Simulation summary

MgSc2Zr in Pmm2
functional: PBEsol
lowest optical-branch frequency at the BZ center (negative for an imaginary mode): 100.7 cm-1
electron-phonon coupling strength λ: 0.583
electron mean free path at 300 K: 2.051 nm

PdRh2Zn3 in P4/mmm, +0.5% equibiaxial strain in (100)
functional: r²SCAN
lowest optical-branch frequency at the BZ center (negative for an imaginary mode): 103.3 cm-1

Cu3ScY2 in P4/mmm
functional: PBEsol
lowest optical-branch frequency at the BZ center (negative for an imaginary mode): 78.10 cm-1

AgClCs2 in P4/mmm
functional: r²SCAN
lowest optical-branch frequency at the BZ center (negative for an imaginary mode): 40.52 cm-1

CdO8S2Sr in P-3m1
functional: PBEsol
lowest optical-branch frequency at the BZ center (negative for an imaginary mode): -59.38 cm-1
orientationally averaged electronic relative permittivity εr,∞: 2.743
orientationally averaged refractive index in the long-wavelength limit: 1.656
birefringence Δn (ne − no): 0.012

ordered Cs0.5Rb0.5Se in Pmc2_1
functional: PBEsol
lowest optical-branch frequency at the BZ center (negative for an imaginary mode): 32.79 cm-1
orientationally averaged electronic relative permittivity εr,∞: 4.786
orientationally averaged refractive index in the long-wavelength limit: 2.188

Rb2TlI3 in Immm, +1.5% biaxial strain in the (001) plane, other dimensions held
functional: LDA
lowest optical-branch frequency at the BZ center (negative for an imaginary mode): 21.50 cm-1

GeSi4C5 in Imm2
functional: r²SCAN
lowest optical-branch frequency at the BZ center (negative for an imaginary mode): 199.0 cm-1
average lattice thermal conductivity at 300 K: 178.3 W m-1 K-1
κl,avg (300 K, no isotope scattering): 219.0 W m-1 K-1

TiWS3Se in P3m1
functional: rVV10
lowest optical-branch frequency at the BZ center (negative for an imaginary mode): 26.10 cm-1

MgGeP2 in P-4m2, -1% uniaxial strain along [100]
functional: PET-OMat-S (machine-learned potential)
lowest optical-branch frequency at the BZ center (negative for an imaginary mode): 100.9 cm-1

C4Si3Ti in Pmm2, -0.5% equibiaxial strain in (001)
functional: r²SCAN
lowest optical-branch frequency at the BZ center (negative for an imaginary mode): 201.0 cm-1
orientationally averaged electronic relative permittivity εr,∞: 9.155
orientationally averaged refractive index in the long-wavelength limit: 3.026

BiLaO2Se in P2_1/m, +3% [001] uniaxial strain, lateral dimensions fixed
functional: r²SCAN
lowest optical-branch frequency at the BZ center (negative for an imaginary mode): 55.80 cm-1
orientationally averaged electronic relative permittivity εr,∞: 6.502
orientationally averaged refractive index in the long-wavelength limit: 2.550

ordered CuIn0.5Ga0.5 in P4/mmm
functional: r²SCAN
lowest optical-branch frequency at the BZ center (negative for an imaginary mode): 80.27 cm-1

RbLiCdO2 in P3m1
functional: PBEsol
lowest optical-branch frequency at the BZ center (negative for an imaginary mode): 73.88 cm-1

BF2 in P2_1/c
functional: r2SCAN+D3(BJ)
lowest optical-branch frequency at the BZ center (negative for an imaginary mode): 45.77 cm-1

CV2 in P-3m1, uniaxial strain ε = +1% along [0001]
functional: GFN1-xTB (tight binding)
lowest optical-branch frequency at the BZ center (negative for an imaginary mode): 147.2 cm-1

TaHfW3 in I4mm
functional: SevenNet-l3i5 (machine-learned potential)
lowest optical-branch frequency at the BZ center (negative for an imaginary mode): 83.52 cm-1

Ag2Al2Cu3 in C2/m, uniaxial strain ε = -3% along [001]
functional: PBEsol
remark: doubtful: it relaxed to a cell whose proportions differ from the given one's by over 8%
lowest optical-branch frequency at the BZ center (negative for an imaginary mode): 88.46 cm-1

In3LaY2 in P4/mmm
functional: PBEsol
lowest optical-branch frequency at the BZ center (negative for an imaginary mode): 68.83 cm-1

MnO3Sn in R-3, at the lattice parameters of MgSnO3
functional: PBEsol
lowest optical-branch frequency at the BZ center (negative for an imaginary mode): 133.0 cm-1

AlIr2YZr in I-4m2, uniaxial strain ε = +1.2% along [001]
functional: HSE06
lowest optical-branch frequency at the BZ center (negative for an imaginary mode): 88.29 cm-1

B2O4Zn in Cccm
functional: PBEsol
lowest optical-branch frequency at the BZ center (negative for an imaginary mode): -84.37 cm-1
orientationally averaged electronic relative permittivity εr,∞: 3.591
orientationally averaged refractive index in the long-wavelength limit: 1.895
experiment: B2O4Zn (phase not stated): refractive index 1.643 (at 589 nm, least principal value)

Pb5Se6Sn in P-31m
functional: optPBE-vdW
lowest optical-branch frequency at the BZ center (negative for an imaginary mode): -50.06 cm-1

Au2SrZr in P4/mmm, at the lattice parameters of SrZrPd2
functional: HSE06
lowest optical-branch frequency at the BZ center (negative for an imaginary mode): 74.97 cm-1